crystal & space group & theory & result \\
\hline
Cs6Br2ClF3 & C2/m & r2SCAN+rVV10 & Cs–F nearest-neighbor distance 3.00 Å; Cs–Cl nearest-neighbor distance 3.43 Å; Cs–Br nearest-neighbor distance 3.49 Å \\
Mg3H5F & P2/m & r2SCAN & Mg–H nearest-neighbor distance 1.93 Å; Mg–F nearest-neighbor distance 1.98 Å \\
RbYSnS3 & Pnma & r2SCAN+rVV10 & Sn–S nearest-neighbor distance 2.51 Å; Y–S nearest-neighbor distance 2.68 Å; Rb–S nearest-neighbor distance 3.32 Å \\
AgTeS2Br & P21/m & r2SCAN+rVV10 & Te–S nearest-neighbor distance 2.35 Å; Ag–S nearest-neighbor distance 2.46 Å; Ag–Br nearest-neighbor distance 2.57 Å \\
Tc2Br3F3 & P2/c & r2SCAN+rVV10 & Tc–F nearest-neighbor distance 1.91 Å; Tc–Br nearest-neighbor distance 2.40 Å \\
C5H6N2S & C2/c & r2SCAN+rVV10 & H–N nearest-neighbor distance 1.02 Å; C–H nearest-neighbor distance 1.08 Å; C–N nearest-neighbor distance 1.33 Å; C–S nearest-neighbor distance 1.70 Å \\
BaPtGe2Si & I4mm & r2SCAN & Pt–Si nearest-neighbor distance 2.44 Å; Pt–Ge nearest-neighbor distance 2.56 Å; Ba–Ge nearest-neighbor distance 3.36 Å \\
HgPu2F7 & Cmmm & r2SCAN & Pu–F nearest-neighbor distance 2.24 Å; Hg–F nearest-neighbor distance 3.27 Å \\
Y3As2 & P-3m1 & r2SCAN+rVV10 & Y–As nearest-neighbor distance 2.81 Å \\
bonattite (CuSO4·3H2O) & - & r2SCAN+U & H–O nearest-neighbor distance 0.98 Å; S–O nearest-neighbor distance 1.47 Å; Cu–O nearest-neighbor distance 1.95 Å \\
La2Mg4PdAg & Amm2 & r2SCAN & Mg–Pd nearest-neighbor distance 2.81 Å; Mg–Ag nearest-neighbor distance 2.86 Å; La–Pd nearest-neighbor distance 2.94 Å; La–Ag nearest-neighbor distance 3.03 Å \\
BaCuZn4 & C2/m & r2SCAN & Cu–Zn nearest-neighbor distance 2.41 Å; Ba–Zn nearest-neighbor distance 3.34 Å \\